First-principles data

gamma-tellurium dioxide, oxygen monovacancy, Wyckoff site 4a, x = 0.23, y = 0.36, z = 0.54 by HSE06 (remark: further charges may be stable) => (+2/0) thermodynamic transition level above the valence band edge 2.02 eV, (+2/0) thermodynamic transition level below the conduction band edge 2.23 eV
cubic gallium antimonide, antimony monovacancy by HSE06 (remark: v_Sb(-1) can rearrange into a lower defect; v_Sb can rearrange into a lower defect; shallow levels aren't counted) => lowest stable q -1 e
alpha-tin monosulfide in Pnma, orthorhombic, tin on the sulfur site by r2SCAN+rVV10 with HSE06 band edges (remark: further charges may be stable) => (+4/+1) thermodynamic transition level above the valence band edge 0.20 eV, (+4/+1) thermodynamic transition level below the conduction band edge 0.98 eV, (+1/0) thermodynamic transition level above the valence band edge 0.24 eV, (+1/0) thermodynamic transition level below the conduction band edge 0.94 eV, (0/−1) thermodynamic transition level above the valence band edge 0.66 eV, (0/−1) thermodynamic transition level below the conduction band edge 0.52 eV
SnGe7 in P-43m, dilute Ir solute by r²SCAN (remark: it replaces Sn) => ΔH_soln (at solute saturation) 1.46 eV, solute-induced volume change -13.5 Å³ per solute atom
TmMoO4F in C2/m, monoclinic, nitrogen substituting for oxygen, 8j position, fractional coordinates 0.21, 0.31, 0.16, at the defect's most favourable allowed chemical potentials by r2SCAN with HSE06 band edges => E_form (E_F at midgap) 3.51 eV
X2-Y2SiO5 in C2/c, interstitial Y by HSE06 (remark: further charges may be stable) => ZPL (h⁺ capture at q = +2) 5.12 eV, Franck-Condon shift d_FC for capture of a hole by a center of charge +2 1.80 eV, emission peak energy for radiative hole capture in charge state +2 3.32 eV, 300 K emission peak width (FWHM) for capture of a VBM hole by the +2 charge state 0.81 eV
Ga0.867Mo0.133As in F-43m, cubic, randomly substituted solid solution by r²SCAN => site-averaged size of the atomic-sphere spin moment on molybdenum 1.80 Bohr magnetons
lithium tetrachloroaluminate(100) in P21/c, monoclinic, terminated by Cl over Li, from the bulk band edges by r²SCAN => IP 8.25 eV
Mg2ZnSe2S in Cmc21, orthorhombic, nitrogen substituting for selenium by r2SCAN with HSE06 band edges (remark: further charges may be stable) => zero-phonon transition energy for electron capture by the q = 0 defect 2.65 eV, reorganization energy for electron capture by the q = 0 defect 0.52 eV, average phonon energy for electron capture in charge state 0 40 meV, S (Huang–Rhys, lower bound) for e⁻ capture at q = 0 13.2, classical barrier for electron capture by multiphonon emission at a center of charge 0 2.15 eV, peak emission energy E_em for electron capture at charge 0 (if radiative) 2.12 eV
AcSF in P4/nmm, tetragonal, actinium monovacancy by r2SCAN with HSE06 band edges (remark: further charges may be stable) => luminescence band width at room temperature for capture of an electron by the defect with charge -2 0.51 eV
titanite-type CaAlTaO5, fluorine substituting for oxygen, 4e (0, 0.07, 0.25) by r2SCAN with HSE06 band edges (remark: further charges may be stable) => unpaired electron number in the q = +1 state 0.00, unpaired electron number in the q = 0 state 1
Ag2CdSnSe2S2 in Fmm2, Sn vacancy by r2SCAN+rVV10 with HSE06 band edges => unpaired electron number in the q = +2 state 0.00, unpaired electron number in the q = +1 state 1, unpaired electron number in the q = 0 state 0.00
Sr2ScGaO5 in Ima2, (110) surface, ending in half a plane of Sc over SrO, from the bulk band edges by HSE06 => IP 4.37 eV
HgCdO2 in R-3m, rhombohedral, mercury monovacancy by r2SCAN with HSE06 band edges (remark: further charges may be stable) => (+2/+1) thermodynamic transition level above the valence band edge 0.47 eV, (+2/+1) thermodynamic transition level below the conduction band edge 1.45 eV, (+1/−2) thermodynamic transition level above the valence band edge 1.76 eV, (+1/−2) thermodynamic transition level below the conduction band edge 0.16 eV
Y4Mg2C(001) in Cmmm, orthorhombic, terminated by YMg2 over Y3C by r²SCAN => workfunction 2.88 eV
K2NaTlF6(100) in Fm-3m, cubic, terminated by a half-occupied layer of K2F2 over NaTlF4 by r²SCAN => outward relaxation of surface F atoms relative to the slab center 0.06 Å, outward relaxation of surface K atoms relative to the slab center -0.47 Å
Hf3TiSi4(001) in Pm, monoclinic, terminated by a half-occupied layer of Si over Hf, Hf, Si and Si by r²SCAN => workfunction 4.41 eV
HfO2 in Pca21, Sr on Hf's site next to Y on Hf's site by r²SCAN (remark: the host may rearrange around Sr_Hf(+1)) => E_bind for Sr_Hf⁺¹ + Y_Hf⁻¹ -> (Sr_Hf–Y_Hf)⁰ (positive if bound) 0.36 eV
LaAu3In4(001) in P4/mmm, tetragonal, terminated by a half-occupied layer of Au over 2 In by r²SCAN => outward relaxation of surface Au atoms relative to the slab center -0.45 Å
Cd2ZnTe2Se(310) in Cmc21, orthorhombic, terminated by CdTe over CdZnTeSe, from the bulk band edges by r2SCAN+rVV10 => electron affinity 4.30 eV
Ca19Ag8N7(100) in Fm-3m, cubic, terminated by Ag4N over 5 Ca by r²SCAN => outward relaxation of surface N atoms relative to the slab center -0.03 Å, outward relaxation of surface Ag atoms relative to the slab center -0.38 Å
BaCaTe4 in P4/nbm, tetragonal, nitrogen substituting for tellurium, growth conditions most conducive to defect formation by r2SCAN+rVV10 with HSE06 band edges => E_form (E_F at midgap) 3.60 eV
CdGaAsS in R3m, rhombohedral, cadmium monovacancy, growth conditions most conducive to defect formation by r2SCAN with HSE06 band edges (remark: further charges may be stable) => E_form (E_F at midgap) 1.58 eV
ZnF2 in Pbcn, (001) surface, ending in F over Zn, from the bulk band edges by HSE06 => electron affinity 3.94 eV